Calculated properties

Crystal  Space group  Method  Remark  Enthalpy of mixing ΔH_mix from the Fm-3m end members KBr and KH [meV per atom]
K4HBr3  Pm-3m  GGA-PBEsol  doubtful: the cell and its end members may not have kept one structure  38.19